First-principles data

transition-state theory on r2SCAN+rVV10 gives MoCl5 adsorbed on a full inhibitor layer of pyridine (bound by pyridine → C5H4N* + ½ H2; 4.7 per nm²) on Cu (111), bare (surface cell area 1.48 nm², p = 10 Pa) (remark: not checked against measurements; each molecule is taken to wait as the bound ion; the adsorbed precursor is ionized, so this holds only at about one per cell; with estimated vibrations) a log10 θ_mol,eq (fractional, non-reactive) at 400 °C of 0.0.

transition-state theory on ωB97M-V//r2SCAN+rVV10 predicts that HfCl4 adsorbed on a full inhibitor layer of trichloro(propyl)silane (bound by Si(nPr)Cl3 + H* → SiC3H7Cl2* + HCl; 2.6 per nm²) on amorphous Si3N4 with surface densities of 4.3 NH2 and 4.3 NH per nm² (surface cell area 1.16 nm², p = 10 Pa) (remark: not checked against measurements; one patch of a glass that a learned potential made; the slab has a lower form; with estimated vibrations) has a log10 θ_mol,eq (fractional, non-reactive) at 250 °C of -7.2.

transition-state theory on ωB97M-V//r2SCAN+rVV10 gives HfI4 adsorbed on a full inhibitor layer of butylphosphonic acid (bound by BuPO3H2 + OH* → PC4H10O3* + H2O; 3.4 per nm²) on a-SiO2 slab with 4.1 surface OH per nm² (surface cell area 1.45 nm², p = 10 Pa) (remark: not checked against measurements; one patch of a glass that a learned potential made; the slab has a lower form; with estimated vibrations) a log10 θ_mol,eq (fractional, non-reactive) at 250 °C of 0.0.

transition-state theory on r2SCAN+rVV10 predicts that butanal adsorbed on Ru (0001), bare (surface cell area 1.01 nm², p = 10 Pa) has a log10 θ_mol,eq (fractional, non-reactive) at 250 °C of 0.0.

transition-state theory on optB88-vdW//r2SCAN+rVV10 gives HfCl4 adsorbed on a full inhibitor layer of butylphosphonic acid (bound by BuPO3H2 → PC4H10O3* + ½ H2; 5.4 per nm²), less one molecule per cell, on W (110), bare (surface cell area 1.48 nm², p = 10 Pa) (remark: not checked against measurements; the adsorbed precursor has a lower state, perhaps behind a barrier; the reference layer relaxed to a lower form; with estimated vibrations) a log10 θ_mol,eq (fractional, non-reactive) at 250 °C of -7.2.